- InGaZnO4 (amorphous, bare surface), C atom (in C2H3O2; bonded to 2 O and C) of reacted acetic acid (split into C2H3O2 (on In and Zn) and H (on O)), coverage = 0.86/nm2: r2SCAN+rVV10 (remark: one small patch, and a learned potential made the glass; other products may be lower) smallest bonded C–O distance 1.26 Å, longest C-O bond distance 1.28 Å, bond length d(C-C) 1.50 Å, height relative to the topmost heavy atom of the surface before adsorption 0.5 Å
- elementary step WOCl4* + B* → WOCl3* + BCl* on W(110): RPBE//rev-vdW-DF2 (remark: this method puts whole depositions too far uphill) reaction energy with each species adsorbed separately -1.11 eV
- Si(100)-(2×1), with one H on each dimer atom, reaction Si-H* + MoCl5 → Si-MoCl4* + HCl, 1.18 nm² cell: r2SCAN+rVV10 (remark: not checked against measurements) ΔE_rxn (separated reactants → adsorbed products) -0.46 eV, reaction energy to the fully separated products, referenced to the separated reactants -0.27 eV, gaseous product desorption energy 0.20 eV
- 4H-carborundum in P6_3mc, complex formed by a nitrogen interstitial defect and a chlorine dopant on a carbon site, 4H polytype, charge 0, Cs symmetry, local vibrational mode: the only one found about its light atoms: r2SCAN wave number within the harmonic approximation 1163 cm⁻¹, localised-mode wavenumber in the harmonic approximation for ¹⁵N rather than ¹⁴N on the defect's N site 1135 cm⁻¹
- amorphous HfO2 with 6.7 OH per nm², (cyclopentadienyl)trimethoxohafnium adsorbed on a full inhibitor layer of bis(dimethylamino)dimethylsilane (bound by SiMe2(NMe2)2 + H* → SiC4H12N* + C2H7N; 1.7 per nm²), less one molecule per cell,, 1.19 nm² cell: r2SCAN+rVV10 (remark: one patch of a glass that a learned potential made) nearest-neighbour distance from the molecule's O to surface Hf 2.28 Å, nearest-neighbour distance from the molecule's Hf to surface O 2.21 Å, height of the precursor Hf atom above the topmost heavy atom of the undisturbed layer -2.6 Å, net molecular charge in the adsorbed state (Bader partitioning) 0.00 e
- Pd2Si in P-62m, Si on Pd's site paired with one Pd vacancy: r2SCAN (remark: this method missed its lab check on diffusion in compounds; its lowest form is 2 × Pd vacancy plus Si interstitial; a lower path may exist; the crystal distorts easily, so it may depend on the cell) basal-plane migration energy 1.00 eV, diffusion barrier within the basal plane with the lowest metastable state along the pathway as the energy zero 0.90 eV, transition-state energy for basal-plane migration, referenced to the unreconstructed defect 0.55 eV
- Ru–CH2C(CH)CH2 bond cleavage in Ru(CH2C(CH)CH2)(CO)3*, yielding Ru(CO)3* and CH2C(CH)CH2*, on Ru(10-15): RPBE//rev-vdW-DF2 (remark: the barrier may be too low, as DFT didn't follow the whole path) intrinsic activation energy of the surface step, from the adsorbed reactant 0.58 eV
- gaseous SnMe3(SiMe3)⁻, doublet, anion of: trimethyl(trimethylsilyl)tin: ωB97X-D3(BJ) (remark: the ion is at best metastable) shortest distance from the central tin atom to a ligand carbon atom 2.199 Å, longest centre–ligand distance r_max(Sn–C) 2.276 Å, Sn-Si internuclear distance 2.696 Å, narrowest C–Sn–C angle 95 °, widest angle at tin between two Sn–C bonds 100 °, smallest C–Sn–Si bond angle 96 °
- zinc blende ZnSe, arsenic dopant on a zinc site, dopant-favourable growth limit, (Δμ_As, Δμ_Zn) = (0, -1.47) eV with respect to the elements: r2SCAN with HSE06 band edges (remark: the defect may not keep this charge in a larger cell; an unsure finite-size correction; not checked against measurements) E_form at the VBM (q = +3) 0.65 eV
- amorphous In-Ga-Zn oxide (In:Ga:Zn = 5:1:3), O atom (bonded to 1 Ga and 2 Zn at 1.85 to 1.95 Å), defect-free, quenched sample 1: LAK on r2SCAN geometries (remark: such values missed their lab check; a learned potential made the glass) ¹⁷O quadrupole coupling constant (C_Q) 3.78 MHz
- NH2/NH-terminated β-Si3N4(0001) (6.0 NH2 nm⁻², 6.0 NH nm⁻²), band of the symmetric N-H stretch of NH2 bonded to Hf and Si (one mode per cell) at the reacting site after the step N-H* + Hf(NMe2)4 → N-Hf(NMe2)3* + HNMe2, computational cell 1.5 nm² in area: r2SCAN+rVV10 (remark: such values missed their lab check in r2SCAN+rVV10; the product may have lower forms) wave number (harmonic) 3444 cm⁻¹, anharmonic vibrational frequency in the Morse approximation 3286 cm⁻¹, harmonic wavenumber after deuteration (H → D) 2492 cm⁻¹
- the gas-phase dissociation SnH3(OiPr)⁺ → SnH3⁺ + OiPr: ωB97M-V//ωB97X-D3(BJ) (remark: not checked against measurements) dissociation energy at 0 K 1.99 eV
- non-polar orthorhombic (Pbcn) HfO2 with Ce on 3.12% of the cation sites, stress-free, one quasi-random Hf31CeO64 cell: HSE06 on r2SCAN+rVV10 geometries (remark: not checked against measurements) highest occupied state relative to that of the ferroelectric Pca2_1 phase (anion alignment) -0.37 eV, conduction band minimum relative to that of the polar Pca21 phase (aligned at the anions) -0.12 eV
- ζ-diniobium pentoxide, silicon dopant on an oxygen site, 8f position, CN = 2 (Nb), average neighbour distance 1.94 Å: r2SCAN net atomic charge of Si from Bader analysis, defect charge state +6 3.34 e, net atomic charge of Si from Bader analysis, defect charge state +4 2.78 e
- Ga–O bond cleavage in Ga(OH)F(H2O)-OGa(OH)2(H2O) (a cluster model of Ga2O3) by HCl in aqueous solution, reactants plus 3 explicit H2O, preformed etchant complex conc. 1 M, incoming group attaches to the metal first: ωB97M-V/C-PCM//B3LYP-D4 (remark: this method missed its lab check; the metal has fewer neighbors than in many solids, so may react far more easily than its film; the metal may hold too few waters; ωB97M-V's barriers on metals are below measured ones; forms with a further bridge, which can be much lower, were left out) effective activation Gibbs energy at 25 °C (maximum rise above the lowest preceding minimum, reactants included) 35.8 kJ/mol, log₁₀(k_TST/s⁻¹) per bond (25 °C, [preassociated etchant] = 1 M) 6.5
- wurtzite AlN, 180° DW, (10-10) wall plane, V_N at the wall, zigzag IDB* wall, defect charge q = +1, A_wall = 185 Å² per defect, flat-wall switching path: HSE06 on r2SCAN+rVV10 geometries (remark: not checked against measurements) total barrier to moving the same area of domain wall with no defect present 5.947 eV